Calculated properties

At the r²SCAN molecular dynamics level, the recoil ejection of HfCl from the surface of amorphous HfO2 with 6.7 OH per nm², then modified (OH replaced by Cl: 5.0 per nm²) (kick along the outward normal to the group HfCl as a whole, which has 3 Hf-O and 2 Hf-Cl bonds to the surface and whose Hf lies 2.36 Å below the highest atom, 1.19 nm² cell at 0 K, one trajectory after a recoil of 13.25 eV, the departing fragment being the kicked atoms with any ligands that hung on them, less any that have broken away) (remark: may be off, as the trajectory didn't conserve energy well; a learned potential made the glass) shows a height of the departing fragment above its starting position at 14.8 fs of 0.50 Å, a height of the departing fragment above its starting position at 32.8 fs of 1.04 Å, a height of the departing fragment above its starting position at 52.3 fs of 1.51 Å, a height of the departing fragment above its starting position at 79.23 fs of 2.01 Å, a height of the departing fragment above its starting position at 115.23 fs of 2.51 Å and a height of the departing fragment above its starting position at 154.23 fs of 3.01 Å.
According to rev-vdW-DF2, CN adlayer on the Ir(100) surface (lateral cell area: 1.19 nm²) has a φ (coverage 10.1 nm⁻²) of 8.22 eV, a mean Bader charge per adsorbate at 10.1 per nm² of -0.40 e, a φ (coverage 11.8 nm⁻²) of 8.52 eV, a mean Bader charge per adsorbate at 11.8 per nm² of -0.33 e, a φ (coverage 13.4 nm⁻²) of 9.20 eV and a mean Bader charge per adsorbate at 13.4 per nm² of -0.24 e.
At the RPBE level, Mo segregant at the O-terminated Ir(111)/SiO2(0001) coincidence interface (SiO2 as α-quartz) (one solute atom per 0.83 nm², with SiO2 strained -0.4% and -0.4% to fit a 13:4 surface-cell match at 13.9° rotation) (remark: not checked against measurements; an idealized interface, with no sites tried inside the SiO2; the partner has distorted) shows an E_seg at the most favorable segregation site, relative to a substitutional site in bulk Ir (negative if bound) of -1.14 eV.
At the r²SCAN level, an O atom (bonded to 1 Ga and 2 Zn; 1.47 Å from the defect) at interstitial H (charge -1; as a hydroxyl; nearest metals Ga at 2.3 Å, Zn at 2.4 Å, Zn at 2.6 Å, Zn at 2.7 Å and Zn at 2.9 Å) in amorphous Ga-Zn oxide (Ga:Zn = 1:1) (remark: such values missed their lab check; a learned potential made the glass; metals trap two of the electrons) shows a ¹⁷O quadrupolar coupling constant C_Q of -4.38 MHz and a η (EFG) of 0.73.
At the rev-vdW-DF2 level, the step N2H4* → NH2NH* + H* on TMM-precovered Ru(0001) (2.0 TMM/nm²) (1.02 nm² cell, tmm: trimethylenemethane) (remark: not checked against measurements) shows a reaction energy for separately adsorbed reactants and products of -0.91 eV.
According to HSE06 at r²SCAN's lattice, a substitutional Hf impurity at the Y site paired with a substitutional Si impurity at the Y site (HfY–SiY) in C-type Y2O3 (charge -1, C1 symmetry, local vibrational mode: the highest of 2 found about its light atoms, mainly a stretch of O-Si) (remark: its lab check passed, but had no case like this) has a mode frequency (harmonic) of 764 cm^-1.
At the harmonic transition-state theory on r²SCAN+rVV10//rev-vdW-DF2 level, the reaction N2O* → N2* + O* on Mo(110) precovered with 1.7 PhEt per nm² (1.75 nm² cell, PhEt: ethylbenzene) (remark: the same calculation in rev-vdW-DF2 missed its lab check on clean surfaces' barriers; the layer rearranges into a higher form than its reference, and a lower one may exist; the search may have missed a lower arrangement of the layer; no saddle was found on the path) shows a base-10 logarithm of the per-site reverse rate constant in s⁻¹ at 300 °C and unit coverages of -18.7 and a log10(reaction probability per collision from the gas) at 300 °C, site blocking by the layer ignored of 0.0.
According to ωB97M-V//ωB97X-D3(BJ), gaseous TiCl2(hfac) (name: dichloro(hexafluoroacetylacetonato)titanium) (remark: not checked against measurements; spin-contaminated) has an adiabatic electron affinity Eea of 3.01 eV.
According to r²SCAN-D4//ωB97X-D3(BJ), the gas-phase ligand exchange SiHI2CH2CH3 + Zn(C2H5)2 → SiI2(CH2CH3)2 + ZnH(C2H5) (remark: not checked against measurements) has a heat of reaction ΔH at 298 K of -40.7 kJ/mol.
At the LAK on r²SCAN geometries level, an In atom (bonded to 5 O; 3.46 Å from the defect) at an O vacancy with one H 2.5 Å away (charge -1; as H on metal; the missing O was bonded to 2 In and 1 Ga; the metals nearest to the vacant site are In at 1.4 Å, Ga at 1.6 Å, In at 2.2 Å, In at 3.2 Å and In at 3.5 Å) in amorphous InGaZnO_x (In/Ga/Zn molar ratio 10/1/1) (remark: such values missed their lab check, which had only other elements; a learned potential made the glass; metals trap two of the electrons, and in HSE06 such forms are almost never as stable as charge +1) shows a ¹¹⁵In C_Q of 210 MHz.
At the HSE06 ΔSCF level, a Ga atom (bonded to 4 O at 1.80 to 1.92 Å; 4.8 Å from the defect's centre; 3.7 Å into the amorphous InGaZnO4 from the interface) at an O vacancy with added N (charge +5; 0.5 Å into the amorphous InGaZnO4 from the interface) in a stack of amorphous InGaZnO4 capped with amorphous SiO2 (remark: atoms' shifts narrowly missed their lab check; one small model of the interface; includes a wider rearrangement of the stack; an unsure alignment; atoms move off their sites; the passivant doesn't stay bonded at the defect) shows a Ga 2p binding energy shift relative to the average inside the defect-free amorphous InGaZnO4 of 0.41 eV.
At the r²SCAN level, P_Cu in a-Cu50Zr50 (site-averaged) (remark: not checked against measurements; a learned potential made the glass; only 1 site gave a value; sites were chosen for an easy hop of the host's atom) shows an attractive interaction energy with a neighbouring Cu vacancy (negative if repulsive) of -0.07 eV and an activation barrier for a jump into an adjacent vacant Cu site of 0.46 eV.
At the r²SCAN+rVV10 level, the reaction GaCl3(g) + H* → GaCl2* + HCl(g) (exchange with a surface group; the two bonds swap partners) at a surface Ge atom on hydrogen-passivated germanium (110) surface (lateral cell area of 1.36 nm²) shows a product-state bond length of the newly formed Ga–Ge bond of 2.41 Å.
At the HISS level, a substitutional C impurity at the N site paired with a N vacancy (CN–VN) in beta-Si3N4 (No. 176) (on N bonded to 3 Si at 1.74 Å on average and N bonded to 3 Si at 1.74 Å on average, magnetization 0 μB per cell at charge -2 and 1 μB per cell at charge -3) (remark: the pair isn't bound at some charges; this method missed its lab check) shows a (-3/-2) charge transition level above the VBM of 6.25 eV and a (-3/-2) charge transition level below the CBM of 0.37 eV.
According to r²SCAN+rVV10, a single C adatom on bare CoSi2(111), ending in a Si-Co-Si trilayer has a nearest-neighbour distance to Co at the saddle point for the most facile hop of 1.84 Å, a vertical distance above the clean surface's outermost atom at the saddle of the minimum-barrier hop of 0.30 Å, a q_Bader at the saddle point of the easiest hop of -1.82 e and a magnitude of the adatom's Hirshfeld spin moment at the transition state of the lowest-barrier hop of 0.00 Bohr magnetons.
At the r²SCAN+rVV10 level, the reaction Ge-S + H2 → Ge-H + H-S of one molecule with one Ge-S bond in glassy GeS2 (site selected as typical, Ge–S distance 2.22 Å, first shell of 4 S for the attacked Ge and 2 Ge for the leaving S, Ge–S–Ge = 106°) (remark: not checked against measurements; a learned potential made the glass) shows a relative energy ΔE of the reactant complex (free gas + empty glass = 0) of -0.08 eV.
At the r²SCAN with semicore states level, an In atom (bonded to 6 O at 2.09 to 2.37 Å) in amorphous InGaZnO_x (In/Ga/Zn molar ratio 3/2/1) (quenched, defect-free, sample ID 8) (remark: such values missed their lab check, which had only other elements; a learned potential made the glass) shows a ¹¹⁵In C_Q of -147 MHz.
According to r²SCAN + T-matrix, B on O's site in wurtzite BeO (P63mc) (charge -3) (remark: not checked against measurements; the defect's scattering is probably a little low; a charged defect's resonance can depend on the cell's size) has a ν_res, lowest resonant scattering frequency of phonons, sharp or broad, from phase shifts of 6.1 THz.
At the PBEsol level, the band of the O-H stretch of hydrogen-bonded OH bonded to Si (the lower in wavenumber of 2 such; one mode per cell) at the reacting site after the step O-H* + O-Hf(OH)3* → (O)2Hf(OH)2* + H2O (earlier: HfCl4 binds at O-H and loses Cl as HCl, then H2O replaces the grafted group's Cl with OH, releasing HCl (three times)) on a-SiO2 with 4.1 surface OH sites per nm² (A_cell = 1.5 nm²) (remark: one small patch, and a learned potential made the glass; the product may have lower forms) shows a mean bond length ⟨r⟩ of the stretching bonds of 1.011 Å.
At the PBEsol ΔSCF on r²SCAN+rVV10 geometries level, a surface W atom (bonded to 10 W, and to Zn of the adsorbate; level with the adsorbate-free surface's top heavy atom; one of 4 alike) beside the adsorbed product of the step ZnEt* → Zn* + Et* (earlier: ZnEt2 dissociates at its bond to Et) on clean W(110) surface (surface concentration Γ = 0.88 nm⁻²) (remark: its lab check passed, but had no case like this; the product may have lower forms) shows a W 4f7/2 core-level binding energy relative to EF (calibrated against one experimental peak) of 31.04 eV and a ΔBE(W 4f7/2) vs. the substrate peak of -0.36 eV.
According to LAK with a full core hole on r²SCAN geometries, an O atom (neighbours Ga at 1.83 Å (which has 4 O), Zn at 2.03 Å (4 O), Zn at 2.06 Å (4 O), In at 2.30 Å (6 O)) in amorphous InGaZnO_x (In/Ga/Zn molar ratio 1/3/2) (undefected host, quenched structure no. 5, broadening width 1 eV, energies corrected to reproduce the experimental peak in ZnO) (remark: such values missed their lab check; a learned potential made the glass) has an O K-edge onset energy (σ = 0.25 Mb) of 532.43 eV, a centroid energy of the O K-edge absorption spectrum between 528 and 548 eV of 538.26 eV, a 1st peak energy in O K-XANES (of 3 peaks) of 534.9 eV, an E_peak (O K-edge XAS, 2nd of 3 peaks) of 539.4 eV and an O K-edge absorption peak energy (3rd of 3 peaks) of 544.6 eV.
At the r²SCAN level, an O atom (bonded to 2 In and 2 Zn; 3.78 Å from the defect) at an O vacancy holding one H (charge +1; as H on metal; the missing O was bonded to 2 In and 2 Zn; nearest metals Zn at 1.8 Å, In at 2.0 Å, In at 2.5 Å, Zn at 2.7 Å and In at 3.5 Å) in amorphous InGaZnO_x (In/Ga/Zn molar ratio 2/1/3) (remark: such values missed their lab check; a learned potential made the glass) shows a ¹⁷O quadrupolar coupling constant C_Q of 2.43 MHz and a η (EFG) of 0.18.
According to rev-vdW-DF2, IrCl3 adsorbed on Si-terminated IrSi(011) (axes b < a < c) carrying 12.7 preadsorbed H per nm² (lateral cell area: 1.57 nm²) (remark: it may split as it lands) has a minimum adsorbate–surface Ir–Si distance of 2.28 Å, a shortest Ir(adsorbate)–Ir(surface) bond length of 2.88 Å, a minimum adsorbate–surface Cl–Si distance of 2.21 Å and a r_max(Ir–Cl), adsorbate-internal bonds of 2.45 Å.
At the transition-state theory on r²SCAN+rVV10 with RPBE's prefactor level, a single Zn adatom at a close-packed step of fcc Co(100) (remark: this method missed its lab check on barriers) shows a hop frequency per pathway for crossing the descending step at 25 °C of 1.3e+06 s⁻¹, a hop frequency per pathway for crossing the descending step at 100 °C of 2.6e+07 s⁻¹, a hop frequency per pathway for crossing the descending step at 250 °C of 8.3e+08 s⁻¹ and a hop frequency per pathway for crossing the descending step at 400 °C of 5.7e+09 s⁻¹.